DFT results

PBEsol on HSE06 geometries run on beta-CSi, B incorporated on the Si sublattice paired with B incorporated on the C sublattice (BSi–BC), 3C polytype, charge -1, spin 1/2, about C3v symmetry, nucleus: C with 1 B at 1.70 Å and 3 Si at 1.89 to 1.90 Å, 2.93 Å from the atom with the most spin, mean of 3 alike finished: isotropic HFCC for ¹³C = 9.06 MHz, axial component b of the carbon-13 hyperfine tensor (A∥ = a + 2b) = 5.01 MHz, spin-up minus spin-down electron count in the atom's Voronoi cell = 0.048 electrons